Simulation summary

| compound | system | functional | remark | EA [eV] |
|---|---|---|---|---|
| GaTeSiAs | two-dimensional (2D) nanosheet, two layers, turned 180°, Te over Si | BEEF-vdW | doubtful | 4.75 |
| LaFI2 | two-dimensional (2D) nanosheet, two layers, turned 180°, I over La | DFT (LDA) | - | 3.90 |
| Ca2In2S5 | two-dimensional (2D) nanosheet, two layers, turned 180°, S over S | rVV10 | - | 5.20 |
| PbAt2 | sheet, two layers, turned 180°, At over a deeper At | r2SCAN+rVV10 | - | 3.82 |
| BSe | two-dimensional (2D) nanosheet, two layers, turned 180°, Se over B | MS-B86bl | - | 2.78 |
| Sb2S2Te | two-dimensional (2D) nanosheet, two layers, parallel, S over Te | rev-vdW-DF2 | - | 5.09 |
| GeP | sheet | DFT (LDA) | - | 4.72 |
| WSTe | two-dimensional (2D) nanosheet | r2SCAN+D3(BJ) | doubtful | 3.07 |